Simulation summary

RhAl3 (Pm-3m) | LDA | lowest q = 0 optical phonon frequency ν_opt (minus sign if imaginary): 142.4 cm^-1
MnSb (No. 63) | PBEsol | density of states within about 0.4 eV of the Fermi energy: 0.841 states/eV per atom | largest atomic spin magnetic moment: 2.567 μ_B [observed: MnSb (NiAs type, P63/mmc): ordered moment 3.3 μB (powder, for Mn, 293 K, magnetic form factor extrapolated to zero scattering vector, neutron diffraction)]
Ag3Au3Sn2 (Pm) | r²SCAN (remark: doubtful: it includes the strain energy of another functional's geometry) | formation enthalpy: -0.02 eV per atom
GaInSSe (No. 156), biaxially strained by -1.2% in the (0001) plane | PBE0@PBE | calculated band gap: 2.19 eV
MnPtCuNi5 (Pmmm) | SevenNet-0 (machine-learned potential) | lowest q = 0 optical phonon frequency ν_opt (minus sign if imaginary): 76.07 cm^-1
Mg₃MnO₆Zn₂ (No. 156), ordering with P3m1 symmetry, 25% of pairs unlike | r²SCAN (remark: not the ground state) | total magnetic moment per atom: 0.42 Bohr magnetons per atom
GeSi₇ (No. 8) | PBE | calculated band gap: 0.58 eV
Ag2CuSn (P21/m), +2.4% biaxial strain in the (001) plane | PBE | calculated band gap: 0.00 eV